Calculated properties

| Crystal | Space group | Case | Functional | Remark | Result |
|---|---|---|---|---|---|
| the reaction AlF* + H* → Al* + HF* on Rh(211) | - | - | optB88-vdW//rev-vdW-DF2 | the same calculation in rev-vdW-DF2 missed its lab check | activation barrier from reactants adsorbed at infinite separation 1.92 eV |
| transfer of a single iodine atom from adsorbed Al(CH3CH(CH2)CH3)I2 to the aluminum-terminated Al3Ti(110) surface leaving adsorbed Al(CH3CH(CH2)CH3)I | - | - | harmonic transition-state theory on r2SCAN+rVV10//rev-vdW-DF2 | the same calculation in rev-vdW-DF2 missed its lab check on barriers | log10 of the reverse rate constant in s⁻¹ at 300 °C, per site at unit coverages 11.6; log10 of the reactive sticking coefficient at 300 °C 0.0 |
| substitutional Co (Si site) at the (110) twin boundary of NiSi in the MnP structure | - | GB solute coverage = 1.47 atoms nm⁻² | r2SCAN + Landauer transport | this method missed its lab check on pure metals' clean boundaries; the functionals differ widely on the added resistance; what a magnetic solute adds depends strongly on the functional; may not be converged | change in specific resistance relative to the clean grain boundary 0.13 fΩ m²; resistance–area product (RA) 1.30 fΩ m²; mean electron reflectance 44.0 %; Landauer conductance per unit area 0.3392 ×10¹⁵ S/m² |
| bare Cu(111) slab | - | inhibitor layer of methanethiol (bound by MeSH → CH3S* + ½ H2), 1.48 nm² periodic slab model | RPBE//r2SCAN+rVV10 | r2SCAN+rVV10 missed its lab check on layers' densities and losses | mean reaction energy of the molecules added between 0 and 0.7 per nm² -0.29 eV; mean reaction energy of the molecules added between 0.7 and 1.3 per nm² -0.28 eV; mean reaction energy of the molecules added between 1.3 and 2 per nm² -0.32 eV; mean reaction energy of the molecules added between 2 and 2.7 per nm² -0.28 eV; mean reaction energy of the molecules added between 2.7 and 3.4 per nm² -0.14 eV; mean reaction energy of the molecules added between 3.4 and 4 per nm² -0.22 eV |
| one P solute atom at a substitutional site 3.4 Å under the FM Ni(100) surface | - | - | rev-vdW-DF2 | - | P height above the topmost atoms of the clean surface -3.48 Å; P displacement from the ideal lattice site 0.03 Å; closest phosphorus–nickel contact distance 2.44 Å; Bader charge of the phosphorus atom -0.24 e; change in the slab's magnetic moment -2.5 μB; largest atomic displacement in the host lattice 0.02 Å |
| LiPd2Sn | Fm-3m | - | r2SCAN + Boltzmann transport | this method missed its lab check; the phonons aren't converged; the lattice has imaginary phonons at 295 K in one or more functionals | ρph(295 K) 9.05 uOhm cm; ρph(373 K) 11.6 uOhm cm; ρph(673 K) 21.0 uOhm cm |
| amorphous AlOF | - | reaction Al(hfac)* + F* + Hhfac(g) → Al(hfac)2* + HF(g) at a top Al atom (originally bonded to 4 F and 2 O), reconstructed surface, 1.39 nm² cell | HSE06-D3(BJ)//r2SCAN+rVV10 | not checked against measurements; a state may be metastable; one site of one small amorphous model | reaction energy of the ligand uptake step 0.66 eV |
| dissociative ionization of gaseous SiH3Cl into SiH2Cl + H⁺ + 2 e⁻ by electron impact | - | - | B2GP-PLYP-D3(BJ)//ωB97X-D3(BJ) | not checked against measurements | thermodynamic energy threshold E_thr at 0 K 17.39 eV |
| gaseous SiF2 | - | name: silicon difluoride | ωB97M-V//ωB97X-D3(BJ) | - | proportion of Si 3s character in the vertically ionised molecular orbital 56 %; proportion of F 2p character in the vertically ionised molecular orbital 22 %; proportion of Si 3p character in the vertically ionised molecular orbital 19 %; √⟨r²⟩ of the orbital emptied upon vertical ionization 1.4 Å |
| m-phase ZrO2 (P21/c) containing strontium at 3.12% and tantalum at 6.25% of all cations | - | cell and ions relaxed to zero stress, single Zr29Ta2SrO64 SQS cell | r2SCAN+rVV10 | - | mean Born charge of tantalum 6.30 e; mean Born charge of zirconium 5.32 e; mean Born charge of strontium 2.61 e; mean Born charge of oxygen -2.65 e |
| InSb | - | substitutional ruthenium impurity at the indium site (Ru_In) | HSE06 hybrid DFT | this method missed its lab check | upper limit of the stable charge-state range 1 e; lowest value of q among the stable charge states 0.00 e |
| monoclinic (P21/c) Hf0.5Zr0.5O2 with uncompensated vacancies on 1.56% of the O sites | - | clamped to the polar phase's (001) plane at 0% biaxial strain, in its own lowest orientation, one quasi-random Hf16Zr16O63 cell | DFT (PBEsol) | not checked against measurements | ⟨ε^S⟩, static relative permittivity 19.4; out-of-plane static permittivity at fixed strain, long axis along the film normal and twofold axis in plane 16.0; average high-frequency dielectric constant ε∞ 5.36; smallest eigenvalue of the static εr tensor at zero strain change 15.7; intermediate principal value of the clamped static dielectric tensor 20.7; greatest principal value of the static relative permittivity tensor at zero strain change 21.9 |
| a-In–Ga–Zn–O with cation ratio In:Ga:Zn = 2:2:1 | - | In atom (bonded to 5 O; 2.42 Å from the defect) at interstitial H (charge +1; as a hydroxyl; nearest metals Zn at 2.4 Å, In at 2.4 Å, Zn at 2.6 Å, Ga at 2.7 Å and Zn at 2.9 Å) | HSE06 on r2SCAN geometries | such values missed their lab check, which had only other elements; a learned potential made the glass | ¹¹⁵In nuclear quadrupole coupling constant (C_Q) -312 MHz |
| AlN | - | substitutional germanium impurity at the nitrogen site (Ge_N), total spin moment of 2 μB in the +1 charge state and 1 μB in the 0 charge state | DD-r2SCAN | the carrier changes its orbital on the way; such barriers missed their lab check, and real ones can be far lower | ΔEb for h⁺ capture (Marcus), initial charge state 0 1.22 eV |
| gaseous Rh(Me-amd) | - | name: (N,N'-dimethylacetamidinato)rhodium | B2GP-PLYP-D3(BJ)//ωB97X-D3(BJ) | a ground state's spin is unsure; spin-contaminated | ΔE_elec(triplet − singlet) 0.06 eV |
| Ga-doped zinc-blende Al0.83Sc0.17N (33.3% of cations replaced) | - | cell and ions relaxed to zero stress, single Al24Ga16Sc8N48 SQS cell | r2SCAN+rVV10 | not checked against measurements | energy relative to the wurtzite-type (B4) structure 57.1 meV per formula unit |
| bare TiN(100) | - | MoO2Br2 adsorbed on a full inhibitor layer of butanethiol (bound by BuSH → C4H9S* + ½ H2; 5.6 per nm²), 1.78 nm² cell, gas at 10 Pa | transition-state theory on r2SCAN+rVV10 | not checked against measurements; the reference layer relaxed to a lower form; with estimated vibrations | base-10 logarithm of the equilibrium fractional coverage of the intact adsorbate at 400 °C, without reactions -10.9 |
| polar orthorhombic (Pca21) ZrO2 with Mg on 3.12% of the cation sites and compensating vacancies on 1.56% of the O sites | - | (001) film at +3% biaxial strain, one quasi-random Zr31MgO63 cell, single domain, axis 1 the long one and 3 along the polarization as counted from fluorite | DFT (PBEsol) | not checked against measurements | piezoelectric modulus d33,f of a laterally clamped film along the surface normal -7.87 pm/V |
| a-InGaO (In:Ga = 1:2) | - | O atom (neighbours Ga at 1.85 Å (which has 4 O), Ga at 1.90 Å (3 O), Ga at 1.93 Å (4 O); 2.2 Å from the defect) at an O vacancy (charge 0; the missing O was bonded to 4 Ga; nearest metals Ga at 1.8 Å, Ga at 2.1 Å, Ga at 2.3 Å, Ga at 2.3 Å and Ga at 3.2 Å) | LAK ΔSCF on r2SCAN geometries | not checked against measurements; a learned potential made the glass | O 1s core-level binding energy shift relative to the O average in the defect-free film 0.59 eV |
| gaseous TaH2F3⁻ | - | doublet, anion of: trifluorodihydridotantalum | ωB97X-D3(BJ) | - | maximum bond angle θ(F-Ta-H) 139 deg; H–Ta–H valence angle 83 deg |
| amorphous SiO2 surface with an OH density of 4.1 nm⁻² | - | etch step (*O)2SiF2 + HCl(g) + H2O(g) → (*O)SiClF2 + *OH + H2O(g) (HCl breaking the Si-O back bond, with H2O as the proton's relay; once the site has reacted with 1 HF), initial bond lengths at one Si site: Si–F 1.57 and 1.58 Å, Si–O 1.59 and 1.61 Å, cell area 1.45 nm² | transition-state theory on HSE06-D3(BJ)//r2SCAN+rVV10 | r2SCAN+rVV10 missed its lab check on barriers; one patch of a glass that a learned potential made; one site of one small amorphous model; the products lie above the transition state; the surface is metastable, as it has a lower form | log10 of the unimolecular rate constant in s⁻¹ at 25 °C, adsorbed state to transition state -5.8; log10 of the unimolecular rate constant in s⁻¹ at 250 °C, adsorbed state to transition state 1.5; log10 of the unimolecular rate constant in s⁻¹ at 600 °C, adsorbed state to transition state 5.4 |
| InP:Mg (F-43m, N_Mg = 6.1×10²⁰ cm⁻³, 3.12% of In sites) | - | periodic impurity array (q = 0), undoped r2SCAN+rVV10 latt. params., w/o SOC | LAK on r2SCAN geometries | the same calculation in HSE06 missed its lab check | optical band gap widening of the undoped host with the same number of holes in the rigid-band model 0.315 eV; conductivity effective mass of the undoped host with the same number of holes in the rigid-band model 0.551 m_0; bare plasma energy for the same number of holes in the rigid bands of the undoped host 1.24 eV |
| Br atom loss from gaseous WO2Br to form WO2 | - | - | B2GP-PLYP-D3(BJ)//ωB97X-D3(BJ) | not checked against measurements | D_0 4.30 eV |
| monoclinic ZrO2 | P21/c | substitutional copper impurity at the zirconium site (Cu_Zr), charge +2, spin 3/2, about C1 symmetry, nucleus: O with 3 Zr at 2.08 to 2.18 Å and 1 O at 2.28 Å, 4.97 Å from the atom with the most spin | DD-PBE0 on HSE06 geometries | a lower, rearranged state exists; the ground state is unsure | Fermi contact hyperfine coupling a_iso of ¹⁷O -15.3 MHz; ¹⁷O axial hyperfine parameter b with A∥ = a + 2b -14.4 MHz; ¹⁷O NQCC -3.72 MHz; integrated spin magnetization in the atom's Voronoi volume 0.260 electrons |